First-principles data

According to r²SCAN, Sc2RuC2 [P4/mbm] has a ρλ product along the least favorable axis of 37.6 ×10⁻¹⁶ Ω m².

According to r²SCAN, MnRuIr4 [Pmmm] has a ρλ product along the least favorable axis of 11.1 ×10⁻¹⁶ Ω m².

According to r²SCAN, Ca2RhCu3Ga4 [P-4m2] has a ρλ product along the least favorable axis of 42.0 ×10⁻¹⁶ Ω m².

According to r²SCAN, Ta12Cr [R-3m] has a ρλ product along the least favorable axis of 26.1 ×10⁻¹⁶ Ω m².

At the r²SCAN level, Ba2Pt3Si5 [Ibam] shows a ρλ product along the least favorable axis of 35.8 ×10⁻¹⁶ Ω m².

According to r²SCAN, Th2CH2 [P-3m1] has a ρλ product along the least favorable axis of 25.2 ×10⁻¹⁶ Ω m².

At the r²SCAN level, V5B2P [I4/mcm] shows a ρλ product along the least favorable axis of 24.3 ×10⁻¹⁶ Ω m².

According to r²SCAN+rVV10, Ba2Rh3PdBi4 [P-4m2] has a ρλ product along the least favorable axis of 43.3 ×10⁻¹⁶ Ω m².